formula, space group, functional, remark, magnetic moment per atom [Bohr magnetons per atom]
Cs3CoI5, #225, DFT (PBE), -, 0.00
Cu2Te, #164, r2SCAN meta-GGA, -, 0.00
YPt2B, #122, DFT (PBE), -, 0.00
NaNiInF6, #150, r²SCAN+U, the magnetic order is undecided, 0.22
SrNi3Rh2Sb3, Cmcm, DFT (PBE), -, 0.00
CsHg4Cl5, #129, r²SCAN+rVV10, -, 0.00
CaCu6O8, #200, r2SCAN meta-GGA, the magnetic order is undecided, 0.00
SrAgSF, #129, r²SCANh, -, 0.00
CsFeRuAs2, #129, r2SCAN meta-GGA, -, 0.00
Cs2Zn3S4, #21, r2SCAN meta-GGA, -, 0.00
Ni3(AsO4)2, #64, r²SCAN+U, the magnetic order is undecided, 0.00
PtCuBe2, #225, DFT-LDA, -, 0.00